compound & symmetry & system & theory & hydrostatic tensile stress at a mean linear strain of 12% [GPa] & hydrostatic tensile stress at a mean linear strain of 14% [GPa] & hydrostatic tensile stress at a mean linear strain of 16% [GPa] & hydrostatic tensile stress at a mean linear strain of 18% [GPa] & hydrostatic tensile stress at a mean linear strain of 20% [GPa] \\
\hline
boron monoarsenide (BAs) & No. 216 & equitriaxial tensile stress state & GGA-PBEsol & 23.1 & 23.7 & 23.9 & 23.6 & 23.2 \\